{"formula": "low-density a-InGaZnO4 (ρ = 5.53 g/cm³)", "case": "Ga atom (bonded to 4 O; 3.67 Å from the defect) at an O vacancy (charge 0; the missing O was bonded to 1 In, 2 Ga and 1 Zn; nearest metals Zn at 1.5 Å, Ga at 1.7 Å, Ga at 2.3 Å, In at 2.4 Å and Ga at 3.7 Å)", "xc": "HSE06 on r²SCAN geometries", "remark": "such values missed their lab check; a learned potential made the glass", "nuclear quadrupole coupling constant C_Q of ⁷¹Ga [MHz]": -20.1}